gaseous B(iPr)3, name: triisopropylborane by PBE0-D3(BJ)//ωB97X-D3(BJ) -> vertical ionization potential 9.12 eV, adiabatic ionization energy 8.37 eV
gaseous Sc(OMe)3, name: trimethoxoscandium by CCSD(T)//ωB97X-D3(BJ) (remark: not checked against measurements) -> vertical ionization potential 9.55 eV, adiabatic ionization energy 9.07 eV, adiabatic electron affinity (EA_a) 0.28 eV, negative-ion vertical detachment energy 0.51 eV